DFT results

Pbcn HfO2 (101) slab in vacuum (3 cation layers), pristine surface, indexed using lattice parameters 4.9, 5.7 and 5.2 Å | r2SCAN+rVV10 (remark: not checked against measurements; the film left that phase as it relaxed, and what it became depends on the search) | out-of-plane distance between metal-ion layers 1 and 2, numbered from each free surface and averaged over the two: 1.666 Å
slab model of the orthorhombic Pca21 Hf0.5Zr0.5O2 (001) surface (free-standing, 6 cation layers), polar axis c, Hf and Zr in alternate planes, with 1 × (O replaced by N on the positive face and O replaced by F on the negative face) per 26 Å² cell | r2SCAN+rVV10 (remark: not checked against measurements) | vertical distance from cation layer 1 to cation layer 2, counted from the surface with positive bound charge: 2.205 Å | vertical distance from cation layer 2 to cation layer 3, counted from the surface with positive bound charge: 2.569 Å | vertical distance from cation layer 3 to cation layer 4, counted from the surface with positive bound charge: 2.509 Å | vertical distance from cation layer 4 to cation layer 5, counted from the surface with positive bound charge: 2.543 Å | vertical distance from cation layer 5 to cation layer 6, counted from the surface with positive bound charge: 2.504 Å
freestanding (-111)-oriented monoclinic ZrO2 (P21/c) thin film with a thickness of 5 cation layers, clean surface, 1×2 supercell | r2SCAN+rVV10 (remark: not checked against measurements) | out-of-plane distance between metal-ion layers 1 and 2, numbered from each free surface and averaged over the two: 3.177 Å | out-of-plane distance between metal-ion layers 2 and 3, numbered from each free surface and averaged over the two: 3.167 Å